Computed values

We ran DFT (PBEsol) on CuAg₂RbS₂ (I4/mmm, tetragonal) (remark: doubtful: the gap is so narrow that the bands may be inverted) and found that its average electron effective mass is 0.19 m₀.
We ran DFT (r2SCAN) on Al4ZrTiO10 (Amm2) (remark: doubtful) and found that its average electron effective mass is 3.90 m₀.
We ran r2SCAN+D3(BJ) on MgHfO3 (C2/m) and found that its average electron effective mass is 0.43 m₀.
When RbAu3Te2 (P-3m1) is calculated with WC (remark: doubtful: it relaxed to a cell whose proportions differ from the given one's by over 8%), the average electron effective mass is 0.23 m₀.
We ran LAK on Sn₂BeMgP₂As₂ (P1, triclinic) (remark: doubtful) and found that its average electron effective mass is 0.26 m₀.
We ran PBEsol+U on BaCaOS (P63mc) and found that its average electron effective mass is 0.36 m₀.
We ran DFT (PBEsol) on ScGaAl2N4 (P3m1) and found that its average electron effective mass is 0.94 m₀.
We ran DFT-LDA on Ga₂AlPAs₂ (I-4m2, tetragonal) and found that its average electron effective mass is 0.08 m₀.
When CsAgMgTe2 (I-4m2) is calculated with mBEEF, the average electron effective mass is 0.22 m₀.
When Sr₂CN₂F₂ (P-3m1, trigonal) is calculated with DFT (PBEsol), the average electron effective mass is 0.61 m₀.
When Si6SnC2Ge3 (Fmm2) is calculated with hybrid DFT (HSE06), the average electron effective mass is 0.24 m₀.
When ordered Rb₀.₅Cs₀.₅InSe₂ (P-6m2, hexagonal) is calculated with DFT (r2SCAN), the average electron effective mass is 0.18 m₀.
We ran DFT (PBEsol) on PbZrO₄ (I-4m2, tetragonal) and found that its average electron effective mass is 0.53 m₀.
We ran DFT-LDA on Ga₂BAlN₃As (Pm, monoclinic) (remark: doubtful: the gap is so narrow that the bands may be inverted) and found that its average electron effective mass is 0.23 m₀.
When ScSb₃SeTe₅ (R3m, rhombohedral) is calculated with DFT (PBEsol), the average electron effective mass is 0.18 m₀.
When Sr2F2ClBr (P4mm) is calculated with AM05, the average electron effective mass is 0.43 m₀.
When NaLiMgSe2 (I-4m2) is calculated with TM, the average electron effective mass is 0.22 m₀.
We ran HLE16 on CdZn3SeTeS2 (Pmm2) and found that its average electron effective mass is 0.22 m₀.
When Rb₂KBP₂ (I4/mmm, tetragonal) is calculated with TASK, the average electron effective mass is 0.66 m₀.
When NiSnO3 (R3c) is calculated with HLE16 (remark: not the ground state), the average electron effective mass is 2.53 m₀.
When In₂Zn₂CdO₆ (R3m, rhombohedral) is calculated with r2SCAN+D3(BJ)-ATM, the average electron effective mass is 0.18 m₀.
We ran DFT (r2SCAN) on PdRbO₆Br (P312, trigonal) and found that its average electron effective mass is 1.92 m₀.
When Zn₅Mg₂STe₆ (R3m, rhombohedral) is calculated with DFT (PBEsol), the average electron effective mass is 0.17 m₀.
When BiCaSrSbO₆ (R3, rhombohedral) is calculated with DFT (PBEsol), the average electron effective mass is 0.55 m₀.